Simulation summary

RPBE//r2SCAN+rVV10 predicts that the reaction PCl3(g) → PCl2* + Cl* (dissociative adsorption) at the two atoms of one dimer (bare Si and bare Si) on otherwise Cl-covered Si(001)-2×1 (2.36 nm² cell) (remark: r2SCAN+rVV10 missed its lab check on barriers) has an E_act (adsorbed reactants → TS) of -0.31 eV, an E_TS relative to the separated reactants of 0.09 eV, a reverse activation energy of 1.53 eV and an overall energy barrier (largest rise from any state to a subsequent one) of 0.41 eV.